DFT results

Task: estimate the DFT-LDA result for tetragonal Ta2WGe2 (tantalum tungsten germanide) in P4/mbm (+1.5% biaxial strain in the (001) plane).
Answer: DOS within ~0.2 eV of E_F 0.568 states/eV per atom, energy relative to the unstrained structure 7.218 meV per atom and half-trace of the in-plane stress tensor (compression negative) 4.649 GPa

Q: What does HSE06 hybrid DFT give for W2Mo in Cmcm?
A: The DOS within ~0.2 eV of E_F is 0.370 states/eV per atom.